- SnCu₂Ba (space group No. 166), constrained to the BaAu₂Sn lattice: r2SCAN meta-GGA out-of-plane (c-axis) ρλ product 68.91 10⁻¹⁶ Ω m²
- La₂Sb (space group No. 129): r2SCAN meta-GGA out-of-plane (c-axis) ρλ product 41.58 10⁻¹⁶ Ω m²
- Ru₂Ti (space group No. 187): DFT (PBEsol) out-of-plane (c-axis) ρλ product 13.57 10⁻¹⁶ Ω m²
- SrLaPt2P2 (space group P-3m1): r2SCAN meta-GGA out-of-plane (c-axis) ρλ product 927.8 10⁻¹⁶ Ω m²
- YAu2Ga3 (space group P6/mmm), on the lattice of YRh2Ga3: DFT (PBEsol) (remark: doubtful) out-of-plane (c-axis) ρλ product 16.38 10⁻¹⁶ Ω m²
- TaZrSi (space group No. 129): DFT (PBEsol) out-of-plane (c-axis) ρλ product 28.52 10⁻¹⁶ Ω m²
- AgRuLu₂C (space group No. 123): r2SCAN meta-GGA out-of-plane (c-axis) ρλ product 9.558 10⁻¹⁶ Ω m²
- Pd3Te2 (space group R32): DFT (PBEsol) out-of-plane (c-axis) ρλ product 21.46 10⁻¹⁶ Ω m²
- La₃Ca (space group No. 187): r2SCAN meta-GGA out-of-plane (c-axis) ρλ product 24.45 10⁻¹⁶ Ω m²
- ordered Ba₀.₅Sr₀.₅GaSn (space group No. 99): r2SCAN meta-GGA out-of-plane (c-axis) ρλ product 65.56 10⁻¹⁶ Ω m²
- Zn₃Ag (space group No. 139): r2SCAN meta-GGA out-of-plane (c-axis) ρλ product 9.644 10⁻¹⁶ Ω m²
- LaGa2Ge2 (space group P-3m1): r2SCAN meta-GGA out-of-plane (c-axis) ρλ product 67.20 10⁻¹⁶ Ω m²
- ZnIrSr₂ (space group No. 160): r2SCAN meta-GGA out-of-plane (c-axis) ρλ product 15.34 10⁻¹⁶ Ω m²
- GeSiC (space group No. 156): r2SCAN meta-GGA out-of-plane (c-axis) ρλ product 27.12 10⁻¹⁶ Ω m²
- Ti2Ge (space group P4/nmm): DFT (PBEsol) out-of-plane (c-axis) ρλ product 27.01 10⁻¹⁶ Ω m², relative energy vs. the P6̄2m polymorph 28.99 meV per atom
- Ru₂LaGeP (space group No. 107), constrained to the SrRu₂GeP lattice: DFT (PBEsol) out-of-plane (c-axis) ρλ product 9.898 10⁻¹⁶ Ω m²
- Ga₃NAs₂ (space group No. 156), external pressure of 3 GPa: DFT (PBEsol) out-of-plane (c-axis) ρλ product 138.8 10⁻¹⁶ Ω m²
- Ni₃IrSc₂ (space group No. 166): r2SCAN meta-GGA out-of-plane (c-axis) ρλ product 10.66 10⁻¹⁶ Ω m²
- Al₂NbMo (space group No. 123), constrained to the TiNbAl₂ lattice: DFT (PBEsol) out-of-plane (c-axis) ρλ product 9.618 10⁻¹⁶ Ω m²
- Ir₂CaSiP (space group No. 107), constrained to the CaCo₂SiP lattice: r2SCAN meta-GGA out-of-plane (c-axis) ρλ product 11.57 10⁻¹⁶ Ω m²
- RuTa₂ (space group No. 140): r2SCAN meta-GGA out-of-plane (c-axis) ρλ product 12.26 10⁻¹⁶ Ω m²
- Ga₃Ag₂Ca (space group No. 191), constrained to the CaPd₂Ga₃ lattice: r2SCAN meta-GGA out-of-plane (c-axis) ρλ product 13.70 10⁻¹⁶ Ω m²
- Cd₂Ru (space group No. 123), constrained to the RuIn₂ lattice: DFT (PBEsol) out-of-plane (c-axis) ρλ product 10.29 10⁻¹⁶ Ω m²
- NiLiMg₂ (space group No. 123): r2SCAN meta-GGA out-of-plane (c-axis) ρλ product 10.39 10⁻¹⁶ Ω m²